First-principles data

[transition-state theory on optB88-vdW//r2SCAN+rVV10 (no better than guessing on published processes)] bare W(110) versus hydroxylated monoclinic ZrO2(-111), with 4.5 bridging OH per nm², initial uptake of tetrakis(dimethylamido)hafnium after the inhibitor bis(dimethylamino)dimethylsilane (100 Pa; a layer with a one-molecule gap in each cell wherever it stays), precursor at 10 Pa (remark: r2SCAN+rVV10 missed its lab check on sticking probabilities; first steps on ideal surfaces, not a film's selectivity; this approach missed its lab check on selectivity; uptake on W(110) may be too high): log10 of the uptake rate on W(110) over that on ZrO2 (150 °C) = 0.0, log10 of the uptake rate on W(110) over that on ZrO2 (250 °C) = 0.0